First-principles data

According to r2SCAN+rVV10, the 180° domain wall on (100) in tetragonal BaTiO3 (at -2.5% biaxial strain across the polar axis) (remark: not checked against measurements) has a calculated band gap (of a single domain, on the supercell's k-mesh) of 2.33 eV, a calculated band gap (with the walls, on the supercell's k-mesh) of 2.32 eV, a valence band maximum referenced to the monodomain VBM of 0.00 eV and a conduction band edge relative to a single domain's of -0.01 eV.
According to r2SCAN+rVV10, lanthanum and cerium co-doped monoclinic ZrO$_{2}$ (P21/c) on 6.25% and 3.12% of cation sites respectively, with 1.56% of O sites vacant for charge compensation (stress-free, one quasi-random Zr29La2CeO63 cell) (remark: not checked against measurements) has a calculated band gap (counting any defect levels) of 2.15 eV.
At the optB86b-vdW level, monolayer PtSe2 on a polar monolayer of α-In2Se3-type Ga2Se3 (1×1 on 1×1 cells, the polar layer strained to fit, the polar layer's dipole towards PtSe2, which lies on its fourfold side) (remark: not checked against measurements) shows a calculated band gap of 0.56 eV.
According to HSE06 on r2SCAN+rVV10 geometries, rock salt AlN with Be on 16.7% of the cation sites and Hf on 16.7% of the cation sites (stress-free, one quasi-random Al32Be8Hf8N48 cell) (remark: this method missed its lab check) has a calculated band gap (counting any defect levels) of 3.17 eV.
According to HSE06 on r2SCAN+rVV10 geometries, HfO$_{2}$:Y (18.8 cat%) in the monoclinic P21/c phase with compensating V_O on 4.69% of sites (stress-free, one quasi-random Hf26Y6O61 cell) (remark: not checked against measurements) has a calculated band gap (counting any defect levels) of 5.40 eV.
According to HSE06 on r2SCAN+rVV10 geometries, wurtzite AlN with 8.33% La on the cation sublattice ((0001) film at -2% biaxial strain, one quasi-random Al44La4N48 cell, uniform polarization reversal through the layered hexagonal structure) has a calculated band gap (at the transition state) of 3.56 eV.
At the r2SCAN+rVV10 level, tetragonal (P42/nmc) Hf0.5Zr0.5O2 with Ni on 6.25% of the cation sites and compensating vacancies on 3.12% of the O sites (stress-free, one quasi-random Hf15Zr15Ni2O62 cell) (remark: not checked against measurements) shows a calculated band gap (counting any defect levels) of 2.83 eV.
According to HSE06 hybrid DFT, HfO$_{2}$:Sr (Pca2₁, Sr on 6.25% of cation sites, 3.12% of O sites vacant for charge balance), dopants filling adjacent (010) cation planes in turn (stress-free, Hf30Sr2O62 cell) (remark: not checked against measurements) has a calculated band gap (counting any defect levels) of 5.08 eV.
At the optB86b-vdW level, an AbA BcB-stacked MoSe$_{2}$ bilayer at 0° twist (under a vertical pressure of 1 GPa, sites lettered from the bottom, anions in capitals) (remark: not checked against measurements) shows a calculated band gap of 1.11 eV.
According to HSE06 on r2SCAN+rVV10 geometries, zinc blende AlN with Lu on 4.17% of the cation sites (stress-free, one quasi-random Al46Lu2N48 cell) (remark: this method missed its lab check) has a calculated band gap (counting any defect levels) of 4.47 eV.
At the HSE06 on r2SCAN+rVV10 geometries level, perovskite-type CaTiO$_{3}$ in which tantalum replaces 1 of the titanium atoms and nitrogen replaces 1 of the oxygen atoms in 8 formula units (lowest arrangement found, stress-free, space group P1) (remark: not checked against measurements) shows a calculated band gap of 3.32 eV.
At the DD-PBE0 on r2SCAN+rVV10 geometries level, Si-substituted anatase TiO$_{2}$ (1 Si on Ti sites per 8 formula units) ((101) film at +2% biaxial strain, space group Cm) (remark: not checked against measurements) shows a calculated band gap of 3.29 eV.
At the HSE06 on r2SCAN+rVV10 geometries level, wurtzite GaN with Sc on 20.8% of the cation sites (stress-free, one quasi-random Ga38Sc10N48 cell, lowest unconstrained path found for polarization reversal in 48 formula units) shows a calculated band gap (at the transition state) of 3.28 eV.
According to r2SCAN+rVV10, planar-constrained hexagonal h-GaN with 8.33% of the cations replaced by Zn and 8.33% by Ti (stress-free, one quasi-random Ga40Zn4Ti4N48 cell) (remark: the same calculation in HSE06 missed its lab check) has a calculated band gap (counting any defect levels) of 1.87 eV.
At the HSE06 on r2SCAN+rVV10 geometries level, ZrO$_{2}$, tetragonal, S.G. P42/nmc, 6.25% of cation sites occupied by Ge (clamped to the polar phase's (111) plane at +1% biaxial strain, in its own lowest orientation, one quasi-random Zr30Ge2O64 cell) (remark: not checked against measurements) shows a calculated band gap (counting any defect levels) of 5.81 eV.
At the r2SCAN+rVV10 level, Li-Ga co-doped wurtzite ZnO with 4.17% Li and 4.17% Ga on the cation sites (stress-free, one quasi-random Zn44Li2Ga2O48 cell) (remark: the same calculation in HSE06 missed its lab check) shows a calculated band gap (counting any defect levels) of 1.22 eV.
At the HSE06 on r2SCAN+rVV10 geometries level, NaCl-type GaN with Hf on 6.25% of cation sites, compensated by 2.08% cation-site vacancies (stress-free, one quasi-random Ga44Hf3N48 cell) (remark: this method missed its lab check) shows a calculated band gap (counting any defect levels) of 1.95 eV.
According to HSE06 on r2SCAN+rVV10 geometries, wurtzite Ga0.75Sc0.25N with Al on 50% of the cation sites (stress-free, one quasi-random Al24Sc12Ga12N48 cell, lowest unconstrained path found for polarization reversal in 48 formula units) has a calculated band gap (at the transition state) of 4.04 eV.
According to r2SCAN meta-GGA, monoclinic HfO$_{2}$ (P21/c) alloyed with Si at 6.25% of the metal sites (stress-free, one quasi-random Hf30Si2O64 cell) (remark: not checked against measurements) has a calculated band gap (counting any defect levels) of 4.74 eV.
At the r2SCAN+rVV10 level, a single layer of NbOI$_{2}$-type NbOI$_{2}$ (at +2% biaxial strain, relaxed from a polar start) (remark: not checked against measurements) shows a calculated band gap of 1.25 eV.
According to HSE06 on r2SCAN+rVV10 geometries, ZrO$_{2}$:La (6.25 cat%) in the monoclinic P21/c phase with compensating V_O on 1.56% of sites (stress-free, one quasi-random Zr30La2O63 cell) (remark: not checked against measurements) has a calculated band gap (counting any defect levels) of 5.00 eV.
At the HSE06 on r2SCAN+rVV10 geometries level, (Y, F)-codoped ZrO$_{2}$ in the antipolar Pbca structure (3.12% cation and 1.56% anion substitution, respectively) (stress-free, one quasi-random Zr31YO63F cell) (remark: not checked against measurements) shows a calculated band gap (counting any defect levels) of 5.46 eV.
According to DFT-LDA, wurtzite AlN with Mg on 16.7% of the cation sites and Zr on 16.7% of the cation sites ((0001) film at -1% biaxial strain, one quasi-random Al32Mg8Zr8N48 cell) (remark: the same calculation in HSE06 missed its lab check) has a calculated band gap (counting any defect levels) of 2.04 eV.
According to HSE06 on r2SCAN+rVV10 geometries, polar orthorhombic (Pca21) ZrO2 with Ni on 9.38% of the cation sites and compensating vacancies on 4.69% of the O sites (stress-free, one quasi-random Zr29Ni3O61 cell) (remark: not checked against measurements) has a calculated band gap (counting any defect levels) of 4.50 eV.
According to r2SCAN meta-GGA, polar o-Hf$_{0.5}$Zr$_{0.5}$O$_{2}$ with 12.5% of the cations replaced by Ti ((001) film at 0% biaxial strain, one quasi-random Hf14Zr14Ti4O64 cell) (remark: not checked against measurements) has a calculated band gap (counting any defect levels) of 3.35 eV.
According to HSE06 on r2SCAN+rVV10 geometries, gallium and fluorine co-doped monoclinic Hf$_{0.5}$Zr$_{0.5}$O$_{2}$ (P21/c) with cation-site and anion-site dopant fractions of 6.25% and 3.12% respectively (stress-free, one quasi-random Hf15Zr15Ga2O62F2 cell) (remark: not checked against measurements) has a calculated band gap (counting any defect levels) of 5.36 eV.
At the HSE06 on r2SCAN+rVV10 geometries level, In- and Nb-codoped o-Hf$_{0.5}$Zr$_{0.5}$O$_{2}$ (Pca2₁), In at 12.5% and Nb at 12.5% of the cation sublattice (stress-free, one quasi-random Hf12Zr12In4Nb4O64 cell, uniform polarization reversal with the polar and spacer layers swapping roles) (remark: another path to the same state is lower) shows a calculated band gap (at the transition state) of 4.97 eV.
According to HSE06 on r2SCAN+rVV10 geometries, the 8-formula-unit cell of brookite TiO$_{2}$ with 1 Te substituted for Ti (stress-free, space group P1) (remark: not checked against measurements; the brookite cell's phonons weren't tested) has a calculated band gap of 2.51 eV.
According to DFT (PBEsol), Al-doped Pbcn HfO$_{2}$ (18.8 cat.% Al) with compensating O vacancies on 4.69% of O sites (stress-free, one quasi-random Hf26Al6O61 cell) (remark: not checked against measurements) has a calculated band gap (counting any defect levels) of 3.99 eV.
According to HSE06 on r2SCAN+rVV10 geometries, Ba-doped, O-deficient tetragonal Hf$_{0.5}$Zr$_{0.5}$O$_{2}$ (P42/nmc) with Ba on 3.12% of cation sites and compensating vacancies on 1.56% of O sites (clamped to the polar phase's (111) plane at +2% biaxial strain, in its own lowest orientation, one quasi-random Zr16Hf15BaO63 cell) (remark: not checked against measurements; the tetragonal cell is distorted, and is tetragonal only on average) has a calculated band gap (counting any defect levels) of 5.43 eV.
At the HSE06 on r2SCAN+rVV10 geometries level, Gd- and Nb-codoped o-ZrO$_{2}$ (Pca2₁), Gd at 12.5% and Nb at 12.5% of the cation sublattice (stress-free, one quasi-random Zr24Gd4Nb4O64 cell, lowest unconstrained path found for polarization reversal in 32 formula units) (remark: the saddle is unconfirmed; 4f levels left out) shows a calculated band gap (at the transition state) of 4.84 eV.
According to HSE06 on r2SCAN+rVV10 geometries, perovskite-type SrTiO$_{3}$ in which lanthanum replaces 1 of the strontium atoms and aluminum replaces 1 of the titanium atoms in 4 formula units (lowest arrangement found, (110) film clamped to the lattice of SrRuO3, space group P1) (remark: not checked against measurements; for one orientation of the dopants; its symmetry isn't settled) has a calculated band gap of 3.46 eV.